We ran DFT-r2SCAN on an SnS-type monolayer of PbGeTe2 (Ge and Te above, Pb and Te below) (fixed-lattice homogeneous switching) (remark: not checked against measurements) and found that its polarization switching barrier is 123.04 meV per 4-atom cell.
We ran r2SCAN+rVV10 on an SnS-type monolayer of Pb2STe (Pb and S above, Pb and Te below) (uniform polarization reversal at fixed lattice) (remark: not checked against measurements) and found that its polarization switching barrier is 39.29 meV per 4-atom cell.